Computed values

orthorhombic ordered Zr0.5Ti0.5O2 (Pmmn, No. 59)
functional: r2SCAN
length of lattice vector a: 3.469 Å
lattice parameter b: 3.512 Å
unit cell dimension c: 10.42 Å
ρ_calc: 5.314 g/cc
average nearest-neighbor distance: 1.980 Å
observed: Zr0.5Ti0.5O2 (orthorhombic, Pbcn): density = 5.15 g/cm³ (theoretical density from unit cell)